## gas-phase reaction between RuO4 and H2O yielding the addition product RuO3(OH)2
ωB97M-V//ωB97X-D3(BJ) results
remark: not checked against measurements; a species has a lower, rearranged form
H(products) − H(reactants) at 298 K: 104.1 kJ/mol
ΔG_r at 1 bar and 100 °C: 153.9 kJ/mol
ΔG_r at 1 bar and 200 °C: 167.5 kJ/mol
ΔG_r at 1 bar and 300 °C: 181.0 kJ/mol
ΔG_r at 1 bar and 400 °C: 194.3 kJ/mol

## hydroxyl-covered (0001) face of alpha-Al2O3 with 15.3 bridged OH groups/nm², band of the rock of SiH3 bonded to O (mixed with the bend of OH bonded to two Al; the higher in wavenumber of 2 such; one mode per cell) at the reacting site after the step O-H* + SiH3(NSi2H6) → O-SiH3* + disilazane, cell area 1.4 nm²
rev-vdW-DF2 results
remark: not checked against measurements; the product may have lower forms
IR band intensity per simulation cell (electric field along the surface normal): 0.0 km/mol

## F-43m SiGe containing 8.7×10²⁰ cm⁻³ of Ga_Si defects (3.7% of Si sites), long-range-ordered alloy, regularly spaced neutral dopants, constrained to the pristine r2SCAN cell, no SO coupling
TASK on r2SCAN geometries results
remark: not checked against measurements
conduction band energy at the L point with respect to the CBM in the pristine host: 0.541 eV
change in L-valley energy upon doping, measured from the conduction band edge: -0.002 eV

## bare Cu(111), reaction Hf(NMe2)4 → Hf(NMe2)3* + NMe2* (Hf(NMe2)4 = tetrakis(dimethylamido)hafnium) at a full inhibitor layer of iodoethane (bound by EtI → C2H5* + I*; 2.7 per nm²), 1.48 nm² cell
r2SCAN+rVV10 results
remark: an unconfirmed saddle; the inhibitors move aside, over an unknown barrier
Bader charge of the reacting Cu atom at the transition state: 0.21 e
Bader charge of the reacting Hf atom at the transition state: 2.33 e
Bader charge of the reacting N atom at the transition state: -1.15 e

## Mg-doped rutile TiO2 with 1 Mg replacing Ti and 1 O vacancy per 8 formula units, lowest-energy config. found, fully strained (101) epi film on RuO2, SG P1
r2SCAN+rVV10 results
remark: not checked against measurements; for one orientation of the dopants
average bond length at the Mg sites: 1.976 Å
minimum Mg bond distance d_min: 1.955 Å
effective CN of Mg atoms: 5
largest Mg displacement magnitude u_max from ideal positions: 0.12 Å
average bond length at the Ti sites: 1.923 Å
minimum Ti bond distance d_min: 1.755 Å

## C adsorbed on Al/Co-terminated CoAl(110), 1.5 C/nm², most stable site
r2SCAN+rVV10 on rescaled rev-vdW-DF2 geometries results
remark: the same calculation in rev-vdW-DF2 missed its lab check on pure metals; the slab may have a lower magnetic state
C adsorption energy relative to gas-phase CH4 − 2 H2 (negative = exothermic): 1.76 eV

## amorphous InGaZnO4 of low density (4.75 g/cm³), O atom (bonded to 1 Ga and 2 Zn; 3.28 Å from the defect) at an O vacancy holding one H (charge -1; as H on metal; the missing O was bonded to 2 In and 1 Ga; nearest metals Ga at 1.8 Å, In at 2.2 Å, Zn at 2.7 Å, Ga at 3.0 Å and In at 3.2 Å)
r2SCAN meta-GGA results
remark: not checked against measurements; a learned potential made the glass; it may ionize in a larger cell; metals trap two of the electrons, and in HSE06 such forms are almost never as stable as charge +1; without the cell's charged background, about 0.2 eV higher per unit of positive charge; with the core hole its sign may differ
O 1s XPS binding energy shift (initial-state approximation) referenced to the mean of all O sites in the defect-free film: -0.83 eV
initial-state ΔBE(O 1s) vs. the same atom without the defect: 0.01 eV

## alpha-quartz SiO2, Be(Si) center, charge -1, spin 1/2, about C1 symmetry, nucleus: O with 1 Si at 1.62 Å and 1 Be at 1.64 Å, 2.27 Å from the atom with the most spin
HSE06 hybrid DFT results
l = 1 component of the spin population in the atom's PAW sphere: 0.391 electrons

## Si-I, Se(Si) center, q = +2, n_def = 1 × 10²⁰ cm⁻³, no scattering by free carriers
r2SCAN + T-matrix and Boltzmann transport results
remark: this method missed its lab check on dopants that give free carriers
lattice thermal conductivity κ_L at 300 K in the mass-only approximation for defect scattering: 98.7 W/(m K)
LTC at 300 K with the defect modelled solely by changes in interatomic force constants: 132 W/(m K)

## lithium interstitial in amorphous Ta3N5, net charge +1, Fermi energy at midgap, cell average over ground-state sites
r2SCAN meta-GGA results
remark: not checked against measurements; a learned potential made the glass
E_sol (ref. bulk Li): -2.80 eV
insertion energy relative to an isolated Li atom: -4.37 eV

## a-HfO2 on a-InGa3Zn2O8, mean line of the regular O atoms inside the amorphous HfO2 in a stack
r2SCAN ΔSCF on HSE06 geometries results
remark: one small model of the interface; includes this model's interface dipole
core-level shift (CLS) of O 1s from its mean binding energy at interior sites of the amorphous InGa3Zn2O8: -0.83 eV

## the product complex of the gas-phase protolysis Rh(Me-amd)(CO)2 + HI → RhI(CO)2 + HMe-amd, singlet; HMe-amd: N,N'-dimethylacetamidine, Me-amd: N,N'-dimethylacetamidinate
ωB97X-D3(BJ) results
H–N separation for the bond created by the reaction: 1.01 Å
bond order (Mayer) of the H–N bond formed on going from reactants to products: 0.94

## OH-terminated amorphous HfO2 (6.7 OH nm⁻²), reaction O-H* + HfCl4 → O-HfCl3* + HCl, 1.19 nm² supercell
ωB97M-V//r2SCAN+rVV10 results
remark: r2SCAN+rVV10 missed its lab check on barriers; one patch of a glass that a learned potential made
E_a from the adsorbed state: 1.41 eV
transition-state energy referenced to the reactants at infinite separation: -1.60 eV

## HCl/WC(0001) (W-terminated, clean), non-dissociative adsorption, θ = 1.14 nm⁻²
rev-vdW-DF2 results
remark: the same calculation in r2SCAN+rVV10 missed its lab check; at best metastable, as a reacted form is lower in r2SCAN+rVV10
adsorption energy, defined as E(adsorbate/surface) − E(surface) − E(free adsorbate): -0.37 eV

## *CH3CH(CH)NC(CH3)NCH(CH3)CH3 → *CH3CH(CH)NC(CH3)NCH(CH2)CH3 + *H over Co(0001)
rev-vdW-DF2 results
remark: not checked against measurements
reaction energy with each species adsorbed separately: -0.06 eV

## Cl substituting for Ti at the coincidence interface of C54 TiSi2(001) with Ti-terminated TiN(111), interfacial area of 1.38 nm² per solute, 7:19 surface-cell matching, rotated 4.2°, strains of -3.1% and -3.6% applied to TiN, a the shortest and c the longest lattice axis
r2SCAN meta-GGA results
remark: not checked against measurements; an idealized interface, with no sites tried inside the TiN; the host has moments that may be an artifact; the interface was relaxed in a higher electronic state; the solute relaxes over 1 Å off that site
solute segregation energy to the energetically preferred site from a substitutional site in bulk TiSi2 (negative if bound): -3.89 eV

## cyclo[C(CH2CH3)(O)CHCHCHCH] surface species on ruthenium (0001)
rev-vdW-DF2 results
net charge of the adsorbed species by Bader analysis: -0.84 e
adsorption-induced work function shift Δφ for a surface area of 1.02 nm² per adsorbate: -0.97 eV
highest harmonic wavenumber of the adsorbate: 3050 cm-1

## free-standing (110) slab of tetragonal (P42/nmc) ZrO2 with 6 cation layers, top and bottom surfaces each with 2 HCl added per 26 Å², Miller indices of the 3.6 × 3.6 × 5.2 Å cell
HSE06 on r2SCAN+rVV10 geometries results
remark: not checked against measurements; it may have no barrier to the lower form; sensitive to the arrangement of H; only metastable
size of the vacuum-level shift from one face to the other: 0.01 eV
IP − IP_bare (each from the bulk valence band edge and averaged over both faces): 0.90 eV

## AlN(0001), with OH on three in four of the top Al atoms and H2O on the rest, etch step *Al + *OH + HF(g) → *Al-F + H2O(g) (HF turning OH into H2O), 1.00 nm² cell
transition-state theory on ωB97M-V//r2SCAN+rVV10 results
remark: not checked against measurements; the polar slab has an unscreened field; the surface is metastable, as it has a lower form
lg(r/s⁻¹) per free surface site at 250 °C, starting from the gas at a pressure of 1 Torr: 2.5
lg(r/s⁻¹) per free surface site at 600 °C, starting from the gas at a pressure of 1 Torr: 2.1

## bixbyite-type In2O3(111) prefluorinated with 3.4 F/nm² in bridge sites, after uptake of 2.3 HF/nm², 1.78 nm² surface cell
r2SCAN+rVV10 results
remark: a rebuilt layer, which a real surface needn't reach; from a provisional projection
bond-averaged ICOHP before surface treatment for the surviving backbonds to F and O of a surface In atom to which the treatment attaches 1 new F: -3.48 eV
ICOHP averaged over the intact back bonds from surface In carrying 1 added F to its F and O neighbors, after modification: -3.37 eV

## amorphous InGaZnO_x (In/Ga/Zn molar ratio 1/3/2), O atom (neighbours Ga at 1.79 Å (which has 4 O), Zn at 1.87 Å (5 O), In at 2.12 Å (4 O); 3.97 Å from the defect) at an O vacancy holding one H (charge -1; as H on metal; the missing O was bonded to 1 In and 3 Ga; nearest metals Ga at 1.8 Å, Ga at 2.2 Å, In at 2.2 Å, Ga at 2.4 Å and Ga at 3.0 Å)
r2SCAN meta-GGA results
remark: not checked against measurements; a learned potential made the glass; metals trap two of the electrons, and in HSE06 such forms are almost never as stable as charge +1; includes a lasting rearrangement of the glass; without the cell's charged background, about 0.2 eV higher per unit of positive charge; with the core hole its sign may differ
O 1s XPS binding energy shift (initial-state approximation) referenced to the mean of all O sites in the defect-free film: -0.75 eV
initial-state ΔBE(O 1s) vs. the same atom without the defect: -0.47 eV

## gas-phase dissociative electron attachment e⁻ + SbH2(OEt) → SbH2 + OEt⁻
ωB97M-V//ωB97X-D3(BJ) results
remark: not checked against measurements
0 K thermochemical limit for the reaction: 1.11 eV

## isolated neutral Xe–Pb diatomic system, head-on impact, CM-frame energies, lowest electronic state obtained
scalar-relativistic Hartree-Fock results
remark: not checked against measurements; lacks spin-orbit coupling, which matters here
distance of closest approach at 1 eV: 2.765 Å
distance of closest approach at 3 eV: 2.424 Å
distance of closest approach at 10 eV: 2.044 Å
distance of closest approach at 30 eV: 1.701 Å
distance of closest approach at 100 eV: 1.348 Å

## reaction SiFCH3* → CH3* + SiF* on Ni-terminated δ-Ni2Si(100) (axes b < a < c)
r2SCAN+rVV10//rev-vdW-DF2 results
remark: the same calculation in rev-vdW-DF2 missed its lab check
E_a from the adsorbed reactant: 0.67 eV